Simulation summary

Task: estimate the GGA-PBEsol result for TaSiC₂ [#31].
Answer: θD^el 452.2 K

Task: estimate the GGA-PBEsol result for CdAl4As4S [R3m].
Answer: θD^el 342.9 K

Task: estimate the GGA-PBEsol result for WIrTiAl [#216].
Answer: θD^el 324.0 K

Q: What does GGA-PBEsol give for RbYSTe [#160]?
A: The θD^el is 237.4 K.